TaNbN2 (space group P-6) / PET-OMat-S (machine-learned potential) / K$_0$: 294 GPa